CHGNet 0.3.0 (machine-learned potential) run on CrNbSe₂O₁₀ (P4, tetragonal) finished: minimum optical phonon frequency ω_min at the Γ point (imaginary modes negative) = 68.24 1/cm
GGA-PBE run on lead(IV) sulfide (PbS₂) (I4/mcm, tetragonal), (100) biaxial strain, ε = -0.5% finished: E(ε) − E(0) = 0.213 meV atom⁻¹, avg. in-plane stress (+ = tension) = -0.279 GPa
WC run on BiSb₅Se₉, 2D form, +0.8% in-plane uniaxial strain perpendicular to the shortest lattice vector (remark: doubtful) finished: harmonic mean of the directional hole effective masses = 0.828 mₑ
WC run on zirconium carbide (ZrC) (P6̄m2, hexagonal) (remark: doubtful: it includes the strain energy of another functional's geometry) finished: energy relative to the rock-salt phase = 737.9 meV atom⁻¹
GGA-PBEsol run on ordered Hg₀.₅Zn₀.₅S₀.₅Se₀.₅ (R3m, rhombohedral) finished: volume = 23.9 Å3/atom
PBEsol+SOC run on hcp Ru (P63/mmc), at 2 GPa finished: calculated band gap E_g = 0.00 eV [observed: Ru (hexagonal, P63/mmc) at ambient pressure: band gap 0 eV (a metal, no gap)]
r²SCAN run on CrNbF₆ (I4/mmm, tetragonal), (001) biaxial strain, ε = +4.5% finished: largest local spin magnetic moment μ_spin = 3.760 Bohr magnetons, E(ε) − E(0) = 44.47 meV atom⁻¹, avg. in-plane stress (+ = tension) = 8.642 GPa
SevenNet-l3i5 (machine-learned potential) run on ordered LiTa₀.₅Nb₀.₅O₃ (C2, monoclinic), +1% strain along the [001] axis, no transverse cell relaxation finished: E(ε) − E(0) = 0.376 meV atom⁻¹, uniaxial stress (tension positive) = 0.934 GPa
GGA-PBE run on VZr₃N₄ (Cmmm, orthorhombic), constrained to the HfZr₃N₄ lattice finished: average nearest-neighbor distance = 2.279 angstrom, mean distance between the vanadium site and the 6 closest atoms = 2.268 angstrom
GGA-PBEsol run on MgAl (R3̄m, rhombohedral) finished: volume = 19.1 Å3/atom
GGA-PBEsol run on SnZn2Se2Te (P-3m1) finished: volume = 22.2 Å3/atom
PET-MAD-S 1.6 (machine-learned potential) run on FeB-type titanium monosilicide, (001) biaxial strain, ε = +1.5% finished: volume = 15.2 Å3/atom